First-principles data

DFT (PBEsol) gives Ta3NbFe4Co4Ga4 (space group P-43m) a net magnetization of 0.25 μ_B/atom.
DFT-LDA gives Sc3GeS2 (space group P-3m1) (remark: doubtful: it includes the strain energy of another functional's geometry) a formation enthalpy of -1.74 eV atom⁻¹.
DFT-LDA gives the (100) surface of AuAg$_2$Sn (space group No. 119) (8.6 Å thick) (remark: doubtful: it includes the strain energy of another functional's geometry) a surface energy per unit area of 0.97 J/m2.
HSE06 hybrid DFT predicts that the (100) surface of cesium tetrafluoroarsenate(III) (CsAsF$_4$) (space group No. 5) (11.4 Å thick) has a computed band gap E$_g$ of 6.20 eV.
DFT (PBEsol) gives La substituting for Sr (12-fold site) in Sr3Pt4Ge2 (space group C2/m) (1 in 9) an electronic density of states near the Fermi level (within about 0.4 eV) of 0.440 states/eV per atom.
rev-vdW-DF2 predicts that the (10-10) surface of Pd$_7$Cu$_4$Ga (space group No. 164) (11.0 Å thick) has an electronic density of states near the Fermi level (within about 0.2 eV) of 0.531 states/eV per atom.
r²SCAN+SOC gives lanthanum indate (LaInO$_3$) (space group No. 11) a computed minimum vertical band gap of 3.268 eV.
r2SCAN meta-GGA predicts that the (11-20) surface of BaZn$_2$Sb$_2$ (space group No. 164) (9.1 Å thick) has a computed minimum vertical band gap of 1.078 eV.
r²SCAN0 predicts that Pb$_\text{Al}$ in LuAP (LuAlO$_3$) (space group No. 74) (1 of 8 replaced) has a computed largest energy gap near the Fermi level of 2.437 eV, a computed energy separation between the highest filled and lowest empty states of 2.083 eV, a total magnetic moment per cell of 1 μB and a largest single-site spin moment (m$_{max}$) of 0.230 μB.
DFT-LDA predicts that InGa$_2$N$_2$As (space group No. 156) has an electronic density of states near the Fermi level (within about 0.4 eV) of 0.090 states/eV per atom.
HSE06 hybrid DFT predicts that the (010) surface of thallium triiodide (TlI$_3$) (space group No. 62) (6.2 Å thick) has a surface energy per unit area of 0.02 J/m2.
DFT (PBEsol) gives the (110) surface of LaInPo2 (space group Amm2) (9.7 Å film) a surface energy per unit area of 0.45 J/m2.
DFT (PBEsol) predicts that Ni$_\text{Pd}$ in Co$_3$PdN (space group No. 221) (1 of 8 replaced) has an electronic density of states near the Fermi level (within about 0.4 eV) of 1.109 states/eV per atom, a spin polarization near the Fermi level of -57.35 %, a total magnetic moment per cell of 38.98 μB and a largest single-site spin moment (m$_{max}$) of 1.467 μB.
HSE12 predicts that RuPd$_3$Ni$_2$ (space group No. 10) has a computed band gap E$_g$ of 0.00 eV.
r2SCAN meta-GGA gives Sc$_5$In$_2$Al (space group No. 139) an electronic density of states near the Fermi level (within about 0.2 eV) of 1.097 states/eV per atom.
rVV10 predicts that trigonal selenium has a lattice parameter a of 4.227 Å and a unit-cell parameter c of 5.188 Å. Experiment gives it a = 4.36, c = 4.95 Å (298 K, crystalline).
DFT (PBEsol) gives MnFe$_3$Se$_4$ (space group No. 111) a lattice parameter a of 5.330 Å and a unit-cell parameter c of 5.296 Å.
HSE06 hybrid DFT gives the (110) surface of defect wurtzite HC$_2$N$_3$ (7.7 Å thick) a computed band gap E$_g$ of 4.47 eV.
HSE06 hybrid DFT gives C$_\text{N}$ (next to 6 Ta) in Ta$_2$MoN$_3$ (space group No. 187) (1 of 12 replaced) a substitutional energy of 0.61 eV.
r2SCAN meta-GGA gives I$_\text{Te}$ in Cu$_3$NiTe$_4$ (space group No. 215) (1 of 16 replaced) an electronic density of states near the Fermi level (within about 0.4 eV) of 0.673 states/eV per atom.
r2SCAN meta-GGA gives Ag$_\text{Au}$ (4-fold site) in Ca$_2$PdAu$_3$Ga$_4$ (space group No. 21) (1 of 9 replaced) a lattice parameter a of 6.027 Å, a b lattice parameter of 6.080 Å, a unit-cell parameter c of 10.82 Å, a mean dopant-site bond length (CN = 4) of 2.568 Å and a ΔV/V (per-atom volumes) of 0.021 %.
HSE06 hybrid DFT gives the (11-20) surface of SrHOBr (space group P63mc) (6.2 Å film) a computed minimum vertical band gap of 5.353 eV.
DFT (PBEsol) gives neutral Va$_\text{Al}$ in SnAl$_2$O$_4$ (space group No. 40) (42 atoms per supercell, pure elements as reference) a formation enthalpy of 8.67 eV.
HSE06 hybrid DFT predicts that MgIn$_2$Ga$_2$ (space group No. 127) has an electronic density of states near the Fermi level (within about 0.2 eV) of 0.458 states/eV per atom.